rhombohedral YOF in R3̄m, interstitial silver atom
functional: r2SCAN meta-GGA
silver Bader net charge at a total defect charge of +2: 0.95 e
silver Bader net charge at a total defect charge of +1: 0.63 e
silver Bader net charge at a total defect charge of -1: -0.41 e

zinc-blende GaSb in F4̄3m, interstitial silver atom
functional: r²SCAN+rVV10
silver Bader net charge at a total defect charge of +1: 0.11 e